1. LaNiAgSi2 [P4/nmm]: HISS mean density of states in a window of roughly ±0.2 eV centred on EF 0.251 states/eV per atom
2. Br2 Cl4 Rb2 V1 [I4/mmm]: DFT (PBEsol) mean density of states in a window of roughly ±0.2 eV centred on EF 0.734 states/eV per atom, spin polarization near the Fermi level 100 %, Voigt–Reuss–Hill shear modulus 6.40 GPa, aggregate Young's modulus Y (VRH) 16.57 GPa, elastic constant C11 24.90 GPa, elastic constant C12 6.55 GPa
3. O4 V1 W1(100) surface [Pmn21], film thickness 7.0 Å: DFT (r2SCAN) mean density of states in a window of roughly ±0.2 eV centred on EF 0.248 states/eV per atom, spin polarization near the Fermi level 92.12 %, highest spin moment of any atom 1.709 Bohr magnetons
4. Mo1 W2(001) surface [Cmcm], film thickness 11.1 Å: DFT (PBEsol) (remark: doubtful) mean density of states in a window of roughly ±0.2 eV centred on EF 0.717 states/eV per atom
5. Al4 Pt1 Rh3(110) surface [P4/mmm], film thickness 4.1 Å: hybrid DFT (HSE06) mean density of states in a window of roughly ±0.2 eV centred on EF 0.340 states/eV per atom
6. Cu2 In1 Sn1 [Pmmn]: SOGGA mean density of states in a window of roughly ±0.2 eV centred on EF 0.345 states/eV per atom
7. Sc2SbTe [P63/mmc], (11-20) surface, 8.2 Å film: HSE12s mean density of states in a window of roughly ±0.2 eV centred on EF 0.568 states/eV per atom
8. As2 Ga3 In2 N3 [Cm]: vdW-DF2 mean density of states in a window of roughly ±0.2 eV centred on EF 0.081 states/eV per atom
9. IrIn3 [Pnma], (110) surface, 13.9 Å film: vdW-DF3-opt1 mean density of states in a window of roughly ±0.2 eV centred on EF 0.421 states/eV per atom
10. Mg2 Rh1 Sr1(001) surface [Cmcm], film thickness 12.0 Å: r2SCAN+SOC mean density of states in a window of roughly ±0.2 eV centred on EF 0.422 states/eV per atom
11. Hf3Te2 [I4/mmm], sheet, 2 layers: vdW-DF3-opt2 mean density of states in a window of roughly ±0.2 eV centred on EF 0.559 states/eV per atom
12. MoPt2-type WPt2(010) surface, film thickness 3.9 Å: DFT (PBEsol) mean density of states in a window of roughly ±0.2 eV centred on EF 1.217 states/eV per atom
13. Au1 C2 Si1 Ta4(11-20) surface [P-6m2], film thickness 6.3 Å: hybrid DFT (HSE06) mean density of states in a window of roughly ±0.2 eV centred on EF 0.359 states/eV per atom
14. Rh3 V1 [Pm-3m]: hybrid DFT (HSE06) mean density of states in a window of roughly ±0.2 eV centred on EF 0.397 states/eV per atom, mean Fermi velocity ⟨vF⟩ 6.332 10⁵ m/s
15. In3 Se4(010) surface [C2/m], film thickness 9.9 Å: DFT (LDA) (remark: doubtful: a missing or small moment may come from starting with too little spin, or none) mean density of states in a window of roughly ±0.2 eV centred on EF 0.120 states/eV per atom
16. Co1 Sn4(100) surface [P4/nbm], film thickness 9.3 Å: DFT (r2SCAN) mean density of states in a window of roughly ±0.2 eV centred on EF 0.643 states/eV per atom
17. Ge1 Pt1 Zr2, (010)-oriented film, around 8 Å in thickness, indices relative to the ordered structure's axes, outermost Pt exchanged for Au: DFT (LDA) mean density of states in a window of roughly ±0.2 eV centred on EF 0.872 states/eV per atom
18. Ge1 Se1 Te1 [C2/m]: r2SCAN+D3(BJ) mean density of states in a window of roughly ±0.2 eV centred on EF 0.338 states/eV per atom
19. Cu1 Ir2 Si3 Sr2(010) surface [Amm2], film thickness 6.3 Å: DFT (LDA) mean density of states in a window of roughly ±0.2 eV centred on EF 0.546 states/eV per atom
20. Co1 Mo1 Nb2(110) surface [Fm-3m], film thickness 4.4 Å: HISS mean density of states in a window of roughly ±0.2 eV centred on EF 0.694 states/eV per atom, spin polarization near the Fermi level 29.84 %, highest spin moment of any atom 1.820 Bohr magnetons
21. S2 Sc3 Se1(100) surface [Immm], film thickness 7.4 Å: hybrid DFT (HSE06) mean density of states in a window of roughly ±0.2 eV centred on EF 0.402 states/eV per atom
22. Cu2 Ti3(101) surface [I4/mmm], film thickness 12.0 Å: DFT (PBEsol) mean density of states in a window of roughly ±0.2 eV centred on EF 1.206 states/eV per atom
23. Nb1 Pd8 Ti2(001) surface [C2/m], film thickness 6.0 Å: DFT (PBEsol) mean density of states in a window of roughly ±0.2 eV centred on EF 0.655 states/eV per atom
24. Ag4Sn [I4/m], (101) surface, 7.1 Å film: r2SCAN+D3(BJ)+SOC mean density of states in a window of roughly ±0.2 eV centred on EF 0.371 states/eV per atom